DFT (r2SCAN) run on the hcp Ru(0001) / 3.1 O atoms per nm² / CsCl-type RuAl(110) junction, listed from the bottom up, matched at 15:8 surface cells, strained by up to 2%, close-packed rows parallel (remark: an idealized interface) finished: mean net Bader charge on interlayer O = -1.64 e, minimum O-Al internuclear distance = 1.75 Å, minimum O-Ru internuclear distance = 2.05 Å
DFT (r2SCAN) run on CsCl-structured NiAl(110) on both sides of 15.5 O atoms per square nanometre, layers listed bottom to top, close-packed directions aligned (remark: an idealized interface; a lower structure may exist) finished: mean net Bader charge on interlayer O = -1.76 e, minimum O-Al internuclear distance = 1.76 Å, minimum O-Ni internuclear distance = 2.96 Å
DFT (r2SCAN) run on interlayer of oxygen (3.3 atoms/nm²) sandwiched between Si-terminated (111) surfaces of fluorite-structure CoSi2, bottom layer named first, in-plane close-packed rows parallel, upper lead aligned with lower lead (remark: an idealized interface; a lower structure may exist) finished: mean net Bader charge on interlayer O = -1.68 e, minimum O-Si internuclear distance = 1.64 Å, minimum O-Co internuclear distance = 1.99 Å
DFT (r2SCAN) run on bcc Mo(110) / about 7 Å of melt-quenched MoO2 / fcc Cu(111) junction, the lowest in energy of 3 small samples, listed from the bottom up, matched at 11:14 surface cells, strained by up to 1.7%, each crystal's close-packed rows turned from the last one's by 4° (remark: a learned potential made the glass; the film has reacted with the leads) finished: mean net Bader charge on interlayer O = -1.12 e, mean net Bader charge on interlayer Mo = 1.67 e
DFT (r2SCAN) run on junction of (110)-oriented bcc tungsten and (111)-oriented fcc copper with 15.1 atoms of oxygen per nm² between them, bottom-up sequence, lattice matching 14:18 (surface cells), largest strain 1.3%, in-plane rotation of close-packed rows 6° per successive crystal (remark: an idealized interface) finished: mean net Bader charge on interlayer O = -1.16 e, minimum O-Cu internuclear distance = 1.96 Å, minimum O-W internuclear distance = 1.95 Å
DFT (r2SCAN) run on interlayer of oxygen (8 atoms/nm²) sandwiched between Si-terminated (111) surfaces of fluorite-structure NiSi2, order bottom → top, close-packed rows parallel, leads in twin relation (remark: an idealized interface) finished: mean net Bader charge on interlayer O = -1.70 e, minimum O-Si internuclear distance = 1.64 Å, minimum O-Ni internuclear distance = 3.36 Å
DFT (r2SCAN) run on CsCl-structured IrAl(110) on both sides of 7.9 O atoms per square nanometre, layers listed bottom to top, close-packed directions aligned (remark: an idealized interface; a lower structure may exist) finished: mean net Bader charge on interlayer O = -1.69 e, minimum O-Al internuclear distance = 1.76 Å, minimum O-Ir internuclear distance = 2.16 Å
DFT (r2SCAN) run on the FeB-type TiSi(010) / 7.7 O atoms per nm² / FeB-type TiSi(010) junction, listed from the bottom up, close-packed rows parallel (remark: an idealized interface) finished: mean net Bader charge on interlayer O = -1.36 e, minimum O-Si internuclear distance = 1.69 Å, minimum O-Ti internuclear distance = 1.92 Å
DFT (r2SCAN) run on hcp Ru(0001) / 3.5 O atoms nm⁻² / hcp Ru(0001), layers listed bottom to top, close-packed directions aligned (remark: an idealized interface) finished: mean net Bader charge on interlayer O = -0.87 e, minimum O-Ru internuclear distance = 1.94 Å
DFT (r2SCAN) run on W/WO2/W sandwich with bcc (110) leads and ~7 Å of melt-quenched WO2, best of 3 small samples by total energy, bottom/middle/top order, close-packed rows ∥ close-packed rows (remark: a learned potential made the glass; the film has reacted with the leads) finished: mean net Bader charge on interlayer O = -1.15 e, mean net Bader charge on interlayer W = 1.77 e
DFT (r2SCAN) run on fcc Ir(001) junction with an O areal density of 6.8 × 10¹⁸ m⁻² between the two Ir leads, layers listed bottom to top, close-packed directions aligned (remark: an idealized interface) finished: mean net Bader charge on interlayer O = -0.83 e, minimum O-Ir internuclear distance = 1.95 Å
DFT (r2SCAN) run on C54-TiSi2(001)/O (28.8 nm⁻²)/C54-TiSi2(001) junction, stack reads bottom to top, no relative rotation of close-packed rows, lattice constants a < b < c (remark: an idealized interface; a lower structure may exist) finished: mean net Bader charge on interlayer O = -1.58 e, minimum O-Si internuclear distance = 1.59 Å, minimum O-Ti internuclear distance = 1.86 Å
DFT (r2SCAN) run on junction of (110)-oriented bcc molybdenum and (111)-oriented fcc copper with 45.2 atoms of oxygen per nm² between them, bottom-up sequence, lattice matching 11:14 (surface cells), largest strain 1.7%, in-plane rotation of close-packed rows 4° per successive crystal (remark: an idealized interface; a lower structure may exist) finished: mean net Bader charge on interlayer O = -1.08 e, minimum O-Cu internuclear distance = 1.90 Å, minimum O-Mo internuclear distance = 1.76 Å
DFT (r2SCAN) run on C11b MoSi2(110) homojunction with an interfacial oxygen coverage of 2.8 atoms/nm², layers listed bottom to top, close-packed directions aligned (remark: an idealized interface) finished: mean net Bader charge on interlayer O = -1.70 e, minimum O-Si internuclear distance = 1.69 Å, minimum O-Mo internuclear distance = 2.00 Å
DFT (r2SCAN) run on fcc Rh(001) junction with an O areal density of 3.5 × 10¹⁸ m⁻² between the two Rh leads, layers listed bottom to top, close-packed directions aligned (remark: an idealized interface) finished: mean net Bader charge on interlayer O = -0.78 e, minimum O-Rh internuclear distance = 1.94 Å
DFT (r2SCAN) run on Mo-terminated A15 Mo3Al(001) / 2.7 O atoms per nm² / AlMo2-terminated A15 Mo3Al(001) junction, layers listed bottom to top, close-packed directions aligned (remark: an idealized interface) finished: mean net Bader charge on interlayer O = -1.43 e, minimum O-Al internuclear distance = 1.76 Å, minimum O-Mo internuclear distance = 1.99 Å